## adsorbed B2H6 on bare Mo(110), coverage 0.89 per nm², reacted: split into B2H5 (on Mo) and H (on Mo), 2 B-H bonds opened
RPBE results
shortest interfacial B-Mo bond, adsorbate B to substrate Mo: 2.31 Å